diamond cubic Si [Fd-3m], S on Si's site next to interstitial C, charge +1, spin 1/2, about Cs symmetry, nucleus: Si with 1 C at 1.89 Å and 3 Si at 2.34 to 2.43 Å, 1.89 Å from the atom with the most spin / r2SCAN on HSE06 geometries (remark: the isotropic part lacks core polarization) / Fermi-contact hyperfine coupling a for silicon-29: 24.2 MHz / anisotropic part b of the silicon-29 hyperfine interaction (where A∥ = a + 2b): 1.06 MHz